DFT results

Task: estimate the r²SCAN+rVV10+SOC result for HfPt4Se9Te (P3m1) ((0001) plane strained biaxially by +2.4%, remaining dimensions unchanged).
Answer: theoretical band gap 0.00 eV

Q: What does N12-SX give for Ag3In (P-6m2) (in the unit cell of Ag3Al)?
A: The theoretical band gap is 0.00 eV.

In the lab, unstrained BeSe (adamantine, F-43m) shows a band gap of 4.3 eV (300 K).
Task: estimate the DFT (PBEsol) result for zinc blende BeSe (F-43m) (biaxial ε∥ = +0.8%, (110) plane).
Answer: theoretical band gap 2.41 eV

Q: What does evGW0@r²SCAN give for SnSi3 (Pmmn) (-2.25% biaxial strain in the (010) plane) (remark: doubtful)?
A: The theoretical band gap is 0.60 eV.

Task: estimate the DFT-LDA result for Al2ScZn (F-43m).
Answer: theoretical band gap 0.00 eV

Q: What does LDA (VWN) give for SrCu2Te2 (Fmmm)?
A: The theoretical band gap is 0.32 eV.

Task: estimate the HISS result for TaRuCoCu (F-43m).
Answer: theoretical band gap 0.00 eV

Q: What does r²SCAN+D3(BJ)-ATM give for AuSbS2 (Pnma)?
A: The theoretical band gap is 0.93 eV.

Q: What does r2SCAN meta-GGA give for GaAl2NP2 (Imm2) (P = 4.5 GPa)?
A: The theoretical band gap is 0.89 eV.

When unstrained CaCuO2 (P4/mmm) is measured, the band gap is 1.5 eV.
Task: estimate the HSE06 hybrid DFT result for infinite-layer CaCuO2 (biaxial ε∥ = +2%, (100) plane).
Answer: theoretical band gap 0.00 eV

Task: estimate the DFT-LDA result for CoPt2Ni (P-1).
Answer: theoretical band gap 0.00 eV

Task: estimate the r2SCAN meta-GGA result for AgCuSi (F-43m).
Answer: theoretical band gap 0.00 eV